Simulation summary

Within DFT-HSE06, Bi2K2LiRb3 (space group No. 166) is found to have a hole mass (harmonic mean over directions) of 0.965 m_e, a shear modulus (Hill average) of 5.33 GPa, a Young's modulus (Hill average) of 13.86 GPa, an elastic constant C11 of 24.87 GPa, an elastic constant C12 of 8.73 GPa and an elastic constant C13 of 2.33 GPa.
Within DFT-PBEsol, Pb5Se6Sn (space group No. 10) is found to have a volume of 27.9 Å³/atom.
Hg substituting for Zn in Pd8Zn2P (space group P4/mmm) (1 in 8) was studied in DFT-HSE06 (remark: doubtful: it includes the strain energy of another functional's geometry), where its substitution energy equals 0.71 eV.
The (001) surface of La8PdSn2 (space group No. 12) (t_film = 6.4 Å) was studied in AM05 (remark: doubtful: it includes the strain energy of another functional's geometry), where its surface energy equals 0.98 J/m2.
Within vdW-DF3-opt1, the (010) surface of GaInS2 (space group No. 11) (t_film = 5.5 Å) (remark: doubtful: it includes the strain energy of another functional's geometry) is found to have a surface energy of 0.38 J/m2.
Within DFT-r2SCAN, Sb incorporated on the Te sublattice (Sb(Te)) (site 3 of 4) in Cd3SeTe2 (space group No. 8) (1 of 12 replaced) is found to have a lattice constant a of 15.10 Å, a lattice constant b of 4.469 Å, a lattice constant c of 12.95 Å, a mean distance from the doped site to its 4 nearest neighbours of 2.768 Å and a change in volume per atom of -0.164 %.
Within DFT-PBEsol, CoMoNi2Si5 (space group No. 44) is found to have a bulk modulus of 184 GPa.
The (010) surface of CuGeTi (space group No. 62) (t_film = 3.8 Å) was studied in DFT (LDA), where its density of states within about 0.2 eV of the Fermi level equals 0.960 states/eV per atom.
Within DFT-HSE06, As incorporated on the N sublattice (As(N)) (site 3 of 4) in Al2InN2P (space group No. 8) (1 of 12 replaced) (remark: doubtful: it includes the strain energy of another functional's geometry) is found to have a substitution energy of 1.41 eV.
In incorporated on the Sr sublattice (In(Sr)) in GeS5Sr4 (space group No. 79) (1 of 16 replaced) was studied in evGW@r²SCAN (remark: doubtful: the cells may differ in a second way, such as a distortion that only some of them made, so their differences needn't come from the stated change), where its calculated widest gap near the Fermi level equals 1.591 eV and its calculated gap between filled and empty levels equals 1.591 eV.
The (10-10) surface of Al4CaIr2Rh (space group No. 166) (t_film = 3.6 Å) was studied in DFT-HSE06 (remark: doubtful: it includes the strain energy of another functional's geometry), where its surface energy equals 1.85 J/m2.
Te substituting for N (3-fold site) in Si2CN4 (space group Pc) (1 in 16) was studied in AM05, where its net spin moment of the cell equals 1 μB and its largest spin moment on one atom equals 0.227 μB.
AgAl6 (space group No. 166) was studied in DFT-r2SCAN, where its volume equals 16.1 Å³/atom.
Within DFT-r2SCAN, Bi4Cs3Ni2Rb (space group No. 38) is found to have a mean distance from Rb to its 2 nearest neighbours of 3.294 Å.
Within DFT-PBEsol, P incorporated on the Cu sublattice (P(Cu)) in AsCu3S4 (space group No. 215) (1 of 12 replaced) is found to have a substitution energy of 1.06 eV.
The (11-20) surface of Cd2S3SeZn2 (space group No. 160) (t_film = 8.0 Å) was studied in r²SCAN+D4, where its ionization energy equals 6.17 eV.
Within AM05, Cs4O4Rh (space group No. 12) (remark: doubtful: it includes the strain energy of another functional's geometry) is found to have a formation energy of -1.27 eV/atom.
Au incorporated on the Ag sublattice (Au(Ag)) in Ag2Ca4GaZn (space group No. 166) (1 of 8 replaced) was studied in DFT-r2SCAN, where its density of states within about 0.4 eV of the Fermi level equals 0.585 states/eV per atom.
Cd incorporated on the Cu sublattice (Cd(Cu)) in CuRb2Se4Ta (space group No. 2) (1 of 4 replaced) was studied in N12 (remark: doubtful: it includes the strain energy of another functional's geometry), where its substitution energy equals 1.41 eV.
A neutral Au vacancy defect (Vac(Au)) in AuMgSb (space group No. 119) (-2% biaxial strain in the (001) plane, 24-atom supercell) was studied in DFT-PBEsol, where its density of states within about 0.4 eV of the Fermi level equals 0.160 states/eV per atom.
The (010) surface of VS (space group Pnma) (4.7 Å film) was studied in DFT-r2SCAN, where its surface energy equals 0.78 J/m2.
Within rVV10, NbSb13Te21 (space group No. 146) is found to have a largest spin moment on one atom of 1.294 μB.
Within DFT-r2SCAN, the (11-20) surface of F6GaLiTl2 (space group No. 164) (t_film = 8.8 Å) is found to have an electron affinity of 2.16 eV.
Within DFT-r2SCAN, Al substituting for Ga (4-fold site) in Sr2Zn4Ga3Ge (space group C222) (1 in 9) is found to have a lattice constant a of 6.104 Å, a lattice constant b of 6.113 Å, a lattice constant c of 10.84 Å, a mean distance from the doped site to its 4 nearest neighbours of 2.620 Å and a change in volume per atom of 0.026 %.
Within r²SCAN+rVV10, the (110) surface of Mg2Cr2O7 (space group C2/m) (9.9 Å film) is found to have an ionization energy of 5.18 eV.
Pd incorporated on the Co sublattice (Pd(Co)) (site 2 of 4) in Co8InZr3 (space group No. 156) (1 of 24 replaced) was studied in N12, where its density of states within about 0.4 eV of the Fermi level equals 1.318 states/eV per atom, its spin polarisation near the Fermi level equals -30.89 %, its net spin moment of the cell equals 14.07 μB and its largest spin moment on one atom equals 0.812 μB.
The (010) surface of CaMg5Sn6 (space group No. 12) (t_film = 7.2 Å) was studied in DFT-r2SCAN, where its surface energy equals 0.56 J/m2.
Nb substituting for Sc in Sc2C (space group P-3m1) (1 in 18) was studied in r²SCAN-L (remark: doubtful: it includes the strain energy of another functional's geometry), where its substitution energy equals 0.32 eV.
Within DFT-HSE06, Ag2GeSTe2 (space group No. 36) is found to have a lattice constant a of 13.30 Å, a lattice constant b of 7.448 Å, a lattice constant c of 6.826 Å, a density of 5.655 g/cm³, a mean distance to the nearest neighbour of 2.478 Å and a shortest distance between two atoms of 2.312 Å.
Within DFT-HSE06, Zn incorporated on the Ag sublattice (Zn(Ag)) in AgFRaS (space group No. 129) (1 of 8 replaced) is found to have a calculated widest gap near the Fermi level of 2.218 eV and a calculated gap between filled and empty levels of 0.000 eV.
The (11-20) surface of Ag2Cu4Pt (space group No. 160) (t_film = 4.1 Å) was studied in HISS, where its work function equals 4.38 eV.
Bi2CaO2Sr4 (space group No. 123) was studied in DFT-PBEsol, where its elastic constant C33 equals 90.45 GPa, its elastic constant C44 equals 28.76 GPa, its highest zone-centre vibration of the computed cell equals 412.3 cm⁻¹, its energy of mixing from Sr5Bi2O2 and Ca5Bi2O2 in the P4/mmm structure equals -14.02 meV/atom, its Poisson's ratio (Hill average) equals 0.250 and its longitudinal speed of sound in a polycrystal equals 3.863 km/s.